Calculations on gallium incorporated on the silicon sublattice (Ga_{Si}) in Ni2SiO4 (nickel orthosilicate) (space group Fd-3m, cubic) (Ga doping level: 12.5%) with GGA-PBEsol yield a total spin magnetic moment of the cell of 31 μB and a maximum spin magnetic moment on a single atom of 1.545 μB.
With rev-vdW-DF2, we obtain for Fe substituting for W in WMoSe3Te (space group P3m1) (1 in 4) a total spin magnetic moment of the cell of 2.001 μB and a maximum spin magnetic moment on a single atom of 1.859 μB.
With PBE+D3(BJ), we obtain for carbon incorporated on the nitrogen sublattice (C_{N}) (next to 3 Si) in ordered Ge1.5Si1.5N4 (space group P-6, hexagonal) (1/16 substitution) a total spin magnetic moment of the cell of 0.999 μB and a maximum spin magnetic moment on a single atom of 0.362 μB.
With GGA-PBEsol, we obtain for a neutral indium vacancy (V_{In}) in ordered In0.5Al0.5N (space group P3m1, trigonal) (periodic cell with 36 atoms) a total spin magnetic moment of the cell of 2.997 μB.
With HSE, we obtain for a neutral Li interstitial in TiPtSi (space group F-43m) (24-atom cell) (remark: doubtful) a total spin magnetic moment of the cell of 0.013 μB and a maximum spin magnetic moment on a single atom of 0.002 μB.
Calculations on molybdenum incorporated on the rhenium sublattice (Mo_{Re}) in ReFe3 (space group P63/mmc, hexagonal) (1/6 substitution) with GGA-PBE (remark: doubtful) yield a total spin magnetic moment of the cell of 0.724 μB.
Calculations on lead incorporated on the indium sublattice (Pb_{In}) in ordered In0.5Ga0.5AlO3 (space group R3, rhombohedral) (1/4 substitution) with GGA-PBE yield a total spin magnetic moment of the cell of 0.926 μB and a maximum spin magnetic moment on a single atom of 0.228 μB.
With r²SCAN, we obtain for a neutral mercury vacancy (V_{Hg}) (site 3 of 6) in Hg6Se5Te (space group P3m1, trigonal) (periodic cell with 36 atoms) (remark: doubtful) a total spin magnetic moment of the cell of 0.219 μB and a maximum spin magnetic moment on a single atom of 0.023 μB.